At the AK13 level, Ga3AlAs2Sb2 in P3m1 (remark: doubtful: the gap is so narrow that the bands may be inverted) shows a hole mass (harmonic mean over directions) of 0.154 m_e. At the r²SCAN+D3(BJ) level, ScZnAsO in R-3m shows a hole mass (harmonic mean over directions) of 0.289 m_e. According to r²SCAN+D3(BJ)-ATM, Sc5AgSe8 in F-43m has a hole mass (harmonic mean over directions) of 0.675 m_e. According to DFT (PBEsol), CaZnSi2N4 in I-4 (remark: doubtful) has a hole mass (harmonic mean over directions) of 3.142 m_e.